DFT results

| Compound | Space group | Case | Functional | Remark | Work function Φ [eV] |
|---|---|---|---|---|---|
| MgTiIrGa | #216 | (110) surface plane, 19.7 Å film | GAM | - | 3.8 |
| Ru2Co3Ni | #156 | (11-20) surface plane, 3.9 Å film | hybrid DFT (HSE06) | doubtful | 4.2 |
| Ni5Ga2Sb | #139 | (100) surface plane, 9.3 Å film | rMS-RPBEl | - | 4.6 |
| PtPd5 | #187 | (11-20) surface plane, 4.1 Å film | r2SCAN+SOC | - | 4.7 |
| WPtNi2 | #119 | (100) surface plane, 5.5 Å film | vdW-DF3-opt1 | - | 5.2 |
| Co3PdNi2 | #123 | (110) surface plane, 7.1 Å film | DFT (r2SCAN) | - | 4.6 |
| VMo2CrN4 | #187 | (11-20) surface plane, 5.5 Å film | hybrid DFT (HSE06) | - | 4.1 |
| molybdenum(IV) oxide (MoO2) | - | thin (110)-oriented layer, about 10 Å thick, with Se for the outermost O | DFT (r2SCAN) | - | 4.9 |